DFT-r2SCAN predicts that ZnCa₂SrO₄ in Cmcm has a Ca NQCC (absolute value) of 1.53 MHz, a highest-frequency Ca NQR line of 0.325 MHz, a zinc electric field gradient (Vzz) of 1.68 ×10²¹ V/m², an EFG asymmetry parameter η at the Zn site of 0.87, a Zn NQCC (absolute value) of 4.95 MHz and a highest-frequency Zn NQR line of 1.34 MHz.
DFT-r2SCAN predicts that BiZnAu₄ in P4/mmm has an average Bader volume of Au of 20.0 Å³, an average Bader volume of Zn of 11.1 Å³ and an average Bader volume of Bi of 23.2 Å³.